First-principles data

compound & system & theory & remark & result \\
\hline
hydroxylated monoclinic HfO2(-111), with 2.3 terminal OH and 2.3 bridging OH per nm² & surface O atom (bonded to 2 Hf, and to Hf of the adsorbate; 0.7 Å below the adsorbate-free surface's top heavy atom) beside the adsorbed product of the step O-H* + O-Hf(OtBu)3* → (O)2Hf(OtBu)2* + tBuOH (earlier: Hf(OtBu)4 binds at O-H and loses OtBu as tBuOH), coverage 0.76 per nm² & HSE06 ΔSCF on r2SCAN+rVV10 geometries & its lab check passed, but had no case like this; the product may have lower forms & O 1s core ionization energy (relative to the vacuum level of the surface with no adsorbate, calibrated using one experimental peak) 535.14 eV; ΔBE(O 1s) vs. the substrate peak -0.06 eV \\
α-cristobalite SiO$_2$ (101) with silanol number α$_{OH}$ = 4.9 nm⁻² (single silanols) & O atom (in C2H3Cl2HfO2; bonded to C and Hf; one of 2 alike) of the adsorbed product of the step O-HfCl3* + AcOH → O-HfCl2(OAc)* + HCl (earlier: HfCl4 binds at O-H and loses Cl as HCl), θ = 0.61 nm⁻² & r2SCAN ΔSCF on r2SCAN+rVV10 geometries & its lab check passed, but had no case like this; the product may have lower forms & O 1s core ionization energy (relative to the vacuum level of the surface with no adsorbate, calibrated using one experimental peak) 538.20 eV; ΔBE(O 1s) vs. the substrate peak 0.22 eV; O 1s CLS in the initial-state approximation, relative to the substrate peak 0.40 eV; O 1s final-state shift vs. the substrate line -0.18 eV \\
F-terminated Si(100)-(2×1) (one F per dimer atom) & O atom (in C5H2F6O2; bonded to H and C; donating an H bond to O) of reacted hexafluoroacetylacetone (enol) (inserted into a surface Si-Si bond), θ = 0.85 nm⁻² & HSE06 ΔSCF on r2SCAN+rVV10 geometries & its lab check passed, but had no case like this; other products may be lower & O 1s core ionization energy (relative to the vacuum level of the surface with no adsorbate, calibrated using one experimental peak) 539.25 eV \\
Ge(100)-(2×1):H,OH with one of each on every dimer and all OH along the same edge of the row & surface O atom (bonded to H, and to Hf of the adsorbate; 0.2 Å below the adsorbate-free surface's top heavy atom) beside reacted Hf(NMe2)4 (turned into C8H26HfN4O (with H2O from the slab, on Ge and O)), θ = 0.78 nm⁻² & r2SCAN ΔSCF on r2SCAN+rVV10 geometries & its lab check passed, but had no case like this; other products may be lower & O 1s core ionization energy (relative to the vacuum level of the surface with no adsorbate, calibrated using one experimental peak) 534.79 eV \\
hydroxylated m-ZrO$_2$(-111) at a bridging OH coverage of 4.5 nm⁻² & surface O atom (bonded to 3 Zr, and to Zr of the adsorbate; 0.8 Å below the adsorbate-free surface's top heavy atom) beside intact adsorbed Zr(NEtMe)4, θ = 0.75 nm⁻² & HSE06 ΔSCF on r2SCAN+rVV10 geometries & its lab check passed, but had no case like this; a bond of the surface opens & O 1s core ionization energy (relative to the vacuum level of the surface with no adsorbate, calibrated using one experimental peak) 534.58 eV; ΔBE(O 1s) vs. the substrate peak -0.05 eV \\
hydroxylated α-Al2O3(0001), with 15.3 bridging OH per nm² & surface O atom (bonded to H and 2 Al, and to Ir of the adsorbate; donating an H bond to O; 0.1 Å above the adsorbate-free surface's top heavy atom; one of 2 alike) beside the adsorbed product of the step O-H* + Ir(acac)3 → O-Ir(acac)2* + Hacac, coverage 0.73 per nm² & PBEsol ΔSCF on r2SCAN+rVV10 geometries & its lab check passed, but had no case like this; the product may have lower forms & O 1s core ionization energy (relative to the vacuum level of the surface with no adsorbate, calibrated using one experimental peak) 536.16 eV; ΔBE(O 1s) vs. the substrate peak 1.82 eV \\
clean (10-10) surface of GaN & O atom (in C5HF6O2; bonded to C, and to Ga of the surface; O-C 1.32 Å, O-surface Ga 1.87 Å) of reacted hexafluoroacetylacetone (enol) (split into C5HF6O2 (on Ga and N) and H (on N)), θ = 1.01 nm⁻² & HSE06 ΔSCF on r2SCAN+rVV10 geometries & its lab check passed, but had no case like this; other products may be lower & O 1s core ionization energy (relative to the vacuum level of the surface with no adsorbate, calibrated using one experimental peak) 536.64 eV \\
amorphous Al$_2$O$_3$ capacitor with W(110) electrodes and 6.2 excess O atoms per nm² & O atom (bonded to 3 Al at 1.73 to 1.82 Å; 2.8 Å from the defect's centre; 3.3 Å into the amorphous Al2O3 from the electrode's outer plane) at N on O's site (1.2 Å outside the electrode's outer plane) in a stack & PBEsol ΔSCF on r2SCAN geometries & atoms' shifts narrowly missed their lab check; one small model of the interface; the stack has a lower, rebuilt form; the oxide's binding energies are probably too high & Fermi-level-referenced O 1s binding energy (calibrated with one measured line) 531.86 eV \\
TiO$_2$(001) (anatase, hydroxylated, terminal OH at 4.7 nm⁻²) & surface O atom (bonded to 2 H and Ti; donating 2 H bonds to Cl; 0.4 Å above the adsorbate-free surface's top heavy atom) beside intact adsorbed TiCl4, θ = 0.78 nm⁻² & HSE06 ΔSCF on r2SCAN+rVV10 geometries & its lab check passed, but had no case like this; the real surface's full reconstruction is left out; a bond of the surface opens & O 1s core ionization energy (relative to the vacuum level of the surface with no adsorbate, calibrated using one experimental peak) 539.96 eV; ΔBE(O 1s) vs. the substrate peak 4.20 eV \\
amorphous HfO$_2$ sandwiched between TaN(001) electrodes with 4.8 additional O atoms/nm² & added O atom (bonded to 1 Ta at 2.02 Å and 2 Hf at 2.12 Å; 1.9 Å into the amorphous HfO2 from the electrode's outer plane) at interstitial O (1.9 Å into the amorphous HfO2 from the electrode's outer plane) in a stack & LAK ΔSCF on r2SCAN geometries & atoms' shifts narrowly missed their lab check; one small model of the interface; the stack has a lower, rebuilt form; includes a wider rearrangement of the stack; the oxide's binding energies are probably too high & Fermi-level-referenced O 1s binding energy (calibrated with one measured line) 530.04 eV \\
a-Ta$_2$O$_5$ (4.7 OH/nm²) & O atom (in C4H13N2OTi; bonded to H and Ti; donating an H bond to O) of the adsorbed product of the step O-Ti(NMe2)3* + H2O → O-Ti(NMe2)2(OH)* + HNMe2 (earlier: Ti(NMe2)4 binds at O-H and loses NMe2 as HNMe2), θ = 0.79 nm⁻² & HSE06 ΔSCF on r2SCAN+rVV10 geometries & its lab check passed, but had no case like this; one small patch, and a learned potential made the glass; the surface is metastable, as it has a lower form; the product may have lower forms & O 1s core ionization energy (relative to the vacuum level of the surface with no adsorbate, calibrated using one experimental peak) 535.68 eV; ΔBE(O 1s) vs. the substrate peak 0.36 eV \\
O(2×2)/Ru(0001) surface with hcp-site O at 1/4 ML coverage & surface O atom (bonded to 3 Ru, and to Nb of the adsorbate; 0.1 Å above the adsorbate-free surface's top heavy atom) beside intact adsorbed NbCl5, θ = 0.99 nm⁻² & PBEsol ΔSCF on r2SCAN+rVV10 geometries & its lab check passed, but had no case like this & O 1s core-level binding energy relative to E$_F$ (calibrated against one experimental peak) 531.23 eV \\
clean Ti(0001) surface & O atom (in C2H3O; bonded to C, and to 3 Ti of the surface) of reacted acetic acid (split into C2H3O (on Ti) and OH (on Ti)), θ = 0.84 nm⁻² & r2SCAN ΔSCF on r2SCAN+rVV10 geometries & its lab check passed, but had no case like this; other products may be lower & O 1s core-level binding energy relative to E$_F$ (calibrated against one experimental peak) 532.20 eV \\
clean W(110) surface & O atom (in CH3O; bonded to C, and to W of the surface) of reacted Si(nPr)(OMe)3 (split into C5H13O2Si (on W) and CH3O (on W)), θ = 0.67 nm⁻² & r2SCAN ΔSCF on r2SCAN+rVV10 geometries & its lab check passed, but had no case like this; other products may be lower & O 1s core-level binding energy relative to E$_F$ (calibrated against one experimental peak) 531.01 eV \\
clean Co(0001) surface & O atom (in C4O4W; bonded to C; one of 3 alike) of the adsorbed product of the step W(CO)5* → W(CO)4* + CO* (earlier: W(CO)6 dissociates at its bond to CO), θ = 1.19 nm⁻² & PBEsol ΔSCF on r2SCAN+rVV10 geometries & its lab check passed, but had no case like this; the product may have lower forms; a charge-transfer final state, so the main line may lie higher & O 1s core-level binding energy relative to E$_F$ (calibrated against one experimental peak) 531.98 eV \\
pristine β-Si$_3$N$_4$(0001) & O atom (bonded to C, and to Si of the surface; one of 2 alike) of intact adsorbed Mo(CO)6, θ = 0.67 nm⁻² & r2SCAN ΔSCF on r2SCAN+rVV10 geometries & its lab check passed, but had no case like this; the surface is metastable, as it has a lower form; at best metastable, as a reacted form is lower & O 1s core ionization energy (relative to the vacuum level of the surface with no adsorbate, calibrated using one experimental peak) 538.05 eV \\
hydroxylated hexagonal La$_2$O$_3$(0001) surface at a coverage of 10.0 OH nm⁻² & O atom (in HO2; bonded to O, and to 3 La of the surface) of the adsorbed product of the step OH* + H2O2 → OOH* + H2O, θ = 0.83 nm⁻² & HSE06 ΔSCF on r2SCAN+rVV10 geometries & its lab check passed, but had no case like this; one of several forms of this termination; the surface is metastable, as it has a lower form; the product may have lower forms; a little less sure, as it converged slowly & O 1s core ionization energy (relative to the vacuum level of the surface with no adsorbate, calibrated using one experimental peak) 535.23 eV \\
a-InGaZnO$_4$ (6.9 OH/nm²) & surface O atom (bonded to H and Ga, and to Zr of the adsorbate; donating an H bond to O; 1.4 Å below the adsorbate-free surface's top heavy atom) beside the adsorbed product of the step O-Zr(NMe2)3* + H2O → O-Zr(NMe2)2(OH)* + HNMe2 (earlier: Zr(NMe2)4 binds at O-H and loses NMe2 as HNMe2), θ = 0.86 nm⁻² & PBEsol ΔSCF on r2SCAN+rVV10 geometries & its lab check passed, but had no case like this; one small patch, and a learned potential made the glass; the surface is metastable, as it has a lower form; the product may have lower forms & O 1s core ionization energy (relative to the vacuum level of the surface with no adsorbate, calibrated using one experimental peak) 535.88 eV; ΔBE(O 1s) vs. the substrate peak 1.23 eV \\
clean Pt(111) surface & O atom (in CO; bonded to C) of the adsorbed product of the step CoCp(CO)2 → Co(C5H5)(CO)* + CO*, θ = 0.94 nm⁻² & RPBE ΔSCF on r2SCAN+rVV10 geometries & its lab check passed, but had no case like this; not fully relaxed in its magnetic state; the product may have lower forms & O 1s core-level binding energy relative to E$_F$ (calibrated against one experimental peak) 531.02 eV \\
hydroxylated β-Ga$_2$O$_3$(010) at a terminal OH coverage of 5.8 nm⁻² and a bridging OH coverage of 5.8 nm⁻² & surface O atom (bonded to 2 H and Ga; donating 2 H bonds to O; 0.1 Å below the adsorbate-free surface's top heavy atom) beside reacted MoF6 (split into F5MoO (with O from the slab, on Ga) and F (on Ga)), θ = 0.73 nm⁻² & HSE06 ΔSCF on r2SCAN+rVV10 geometries & its lab check passed, but had no case like this; other products may be lower & O 1s core ionization energy (relative to the vacuum level of the surface with no adsorbate, calibrated using one experimental peak) 538.05 eV; ΔBE(O 1s) vs. the substrate peak 2.30 eV \\
hydroxylated bixbyite Y$_2$O$_3$(111) surface with 3.1 bridging OH groups per nm² & surface O atom (bonded to 3 Y, and to Hf of the adsorbate; 0.6 Å below the adsorbate-free surface's top heavy atom; one of 3 alike) beside reacted HfCl4 (split into Cl3Hf (on O and Y) and Cl (on Y)), θ = 0.52 nm⁻² & r2SCAN ΔSCF on r2SCAN+rVV10 geometries & its lab check passed, but had no case like this; other products may be lower & O 1s core ionization energy (relative to the vacuum level of the surface with no adsorbate, calibrated using one experimental peak) 533.58 eV; ΔBE(O 1s) vs. the substrate peak 0.69 eV; O 1s CLS in the initial-state approximation, relative to the substrate peak 0.56 eV; O 1s final-state shift vs. the substrate line 0.13 eV \\
amorphous HfO2 between W(110) electrodes with 6.2 more O per nm² & O atom (bonded to 4 Hf at 2.08 to 2.50 Å; 2.6 Å from the defect's centre; 3.7 Å into the amorphous HfO2 from the electrode's outer plane) at interstitial O (1.4 Å outside the electrode's outer plane) in a stack & PBEsol ΔSCF on r2SCAN geometries & atoms' shifts narrowly missed their lab check; one small model of the interface; the stack has a lower, rebuilt form; the oxide's binding energies are probably too high & Fermi-level-referenced O 1s binding energy (calibrated with one measured line) 531.55 eV \\
Si0.5Ge0.5(100), with OH on each dimer's Si and H on its Ge, on alternate sides of the row & surface O atom (bonded to H and Si, and to Al of the adsorbate; level with the adsorbate-free surface's top heavy atom) beside intact adsorbed AlCl3, coverage 0.82 per nm² & HSE06 ΔSCF on r2SCAN+rVV10 geometries & its lab check passed, but had no case like this; one random arrangement of the alloy & O 1s core ionization energy (relative to the vacuum level of the surface with no adsorbate, calibrated using one experimental peak) 538.26 eV \\
clean (100) surface of TiN & O atom (in OH; bonded to H, and to Ti of the surface) of the adsorbed product of the step H2O → OH* + H* (H2O dissociates at a bond to H), θ = 0.86 nm⁻² & RPBE ΔSCF on r2SCAN+rVV10 geometries & its lab check passed, but had no case like this; the product may have lower forms & O 1s core-level binding energy relative to E$_F$ (calibrated against one experimental peak) 530.64 eV \\
clean Ir(111) surface & O atom (in C5H7O2; bonded to C, and to Ir of the surface; O-C 1.25 Å, O-surface Ir 2.14 Å) of the adsorbed product of the step Cu(acac)2 → Cu(acac)* + acac*, θ = 0.98 nm⁻² & RPBE ΔSCF on r2SCAN+rVV10 geometries & its lab check passed, but had no case like this; the product may have lower forms & O 1s core-level binding energy relative to E$_F$ (calibrated against one experimental peak) 531.24 eV \\
hydroxylated wz-ZnO(0001) (5.6 μ-OH nm⁻²) & surface O atom (bonded to 2 H and Zn; donating 2 H bonds to F; 0.6 Å above the adsorbate-free surface's top heavy atom) beside reacted NF3 (split into NO (with O from the slab, on O) and 3 × F (on Zn)), θ = 0.92 nm⁻² & PBEsol ΔSCF on r2SCAN+rVV10 geometries & its lab check passed, but had no case like this; the slab has an unscreened polarization field; the slab's own field lowers the top's lines by roughly 0.2 eV against the substrate's; other products may be lower & O 1s core ionization energy (relative to the vacuum level of the surface with no adsorbate, calibrated using one experimental peak) 536.29 eV; ΔBE(O 1s) vs. the substrate peak 2.77 eV \\
clean Cu(111) surface & O atom (bonded to C and Al) of intact adsorbed Al(OMe)3, θ = 1.14 nm⁻² & PBEsol ΔSCF on r2SCAN+rVV10 geometries & its lab check passed, but had no case like this & O 1s core-level binding energy relative to E$_F$ (calibrated against one experimental peak) 530.89 eV \\
clean Ag(111) surface & O atom (in OH; bonded to H, and to 3 Ag of the surface) of the adsorbed product of the step H2O → OH* + H* (H2O dissociates at a bond to H), θ = 0.87 nm⁻² & r2SCAN ΔSCF on r2SCAN+rVV10 geometries & the product may have lower forms & O 1s core-level binding energy relative to E$_F$ (calibrated against one experimental peak) 530.17 eV \\
TiSi$_2$(001) (Strukturbericht C54, clean surface) & O atom (in CH3O; bonded to C, and to Ti of the surface) of reacted SiMe3(OMe) (split into C3H9Si (on Si and Ti) and CH3O (on Ti)), θ = 0.64 nm⁻² & PBEsol ΔSCF on r2SCAN+rVV10 geometries & its lab check passed, but had no case like this; the thin slab distorts; the surface is metastable, as it has a lower form; other products may be lower & O 1s core-level binding energy relative to E$_F$ (calibrated against one experimental peak) 531.25 eV \\